DFT results

We ran r2SCAN+rVV10 on Mn_2 adsorbed on bare NiSi(010) in the Pnma setting with b as the shortest cell edge (lowest-energy motif found, surface reactions not excluded) (remark: may include a change of the surface itself; it reacts with the surface, and a lower structure may well be missing; the thin slab distorts; the surface is metastable, as it has a lower form) and found that its shortest Mn-Mn distance in the cluster is 3.04 angstrom, its nearest-neighbor distance to a surface Si atom is 2.42 angstrom, its Bader charge transfer from the cluster to the support (positive when the cluster loses electrons) is 1.33 e, its Hirshfeld-partitioned net spin moment on the supported cluster is 8.1 μ_B and its adhesion energy relative to the free cluster frozen in its supported geometry (positive = bound) is 7.48 eV.